Calculations on the (201) surface of PtBiSb in P213 with r²SCAN+rVV10 yield a work function φ of 4.58 eV.
Calculations on the tetragonal LiRh3Zn4 (114) surface in No. 139 with r2SCAN yield a work function φ of 4.47 eV.
With r²SCAN+rVV10, we obtain for the monoclinic SrBi2 (001) surface in No. 11 a work function φ of 3.32 eV.
With r2SCAN, we obtain for the (010) surface of La7Pb3O2 in Cmmm a work function φ of 2.78 eV.
Calculations on the tetragonal LuAgSb2 (104) surface in No. 129 with r2SCAN yield a work function φ of 4.25 eV.
Calculations on the (107) surface of Hf3Cu4 in I4/mmm with r2SCAN yield a work function φ of 4.15 eV.
Calculations on the (301) surface of Ti4Co4Ge7 in I4/mmm (no spin) with r2SCAN yield a work function φ of 4.65 eV.
Calculations on the orthorhombic CaPtCd (112) surface in No. 62 with r2SCAN yield a work function φ of 3.60 eV.
With r2SCAN, we obtain for the Heusler Cu2ZrAl (331) surface in No. 225 a work function φ of 3.93 eV.
Calculations on the hexagonal CeRh3B2 (30-31) surface in No. 191 with r2SCAN yield a work function φ of 3.86 eV.
With r2SCAN, we obtain for the orthorhombic SrNi2Cd (001) surface in No. 51 a work function φ of 3.15 eV.
With r2SCAN, we obtain for the orthorhombic Mo2C (110) surface a work function φ of 3.80 eV. In the lab, Mo2C (phase not stated) shows a work function of 4.74 eV.
Calculations on the (20-3) surface of Mn3Ga2Al2 in C2/m with r2SCAN yield a work function φ of 4.41 eV.
With r2SCAN, we obtain for the orthorhombic Mo2RuB2 (021) surface in No. 58 a work function φ of 4.23 eV.
With r2SCAN, we obtain for the (11-23) surface of Hf2Ni3Si in R-3m (no spin) a work function φ of 4.12 eV.
With r2SCAN, we obtain for the orthorhombic ZrMnIr (103) surface in No. 74 a work function φ of 4.06 eV.